Computed values

trigonal Mg₃NiPt₂Sn₃ (P3m1) by r2SCAN meta-GGA -> localised surface plasmon Q factor (−ε_1/ε_2) for 633 nm light 0.52, reflectivity at 633 nm 60 %, luminous transmittance in daylight (10 nm film) 38 %, reflectance contrast between polarisations at 633 nm 3 points, average interband ε_2 from 800 to 2500 nm 33.4, volume-normalized absorption cross-section of a small spherical particle in water, averaged over λ = 700–1350 nm 5.6 μm² per μm³
orthorhombic K₂BaHgBi₂ (Pmc2₁) by r2SCAN+rVV10 -> localised surface plasmon Q factor (−ε_1/ε_2) for 633 nm light 0.00, reflectivity at 633 nm 42 %, luminous transmittance in daylight (10 nm film) 38 %, reflectance contrast between polarisations at 633 nm 15 points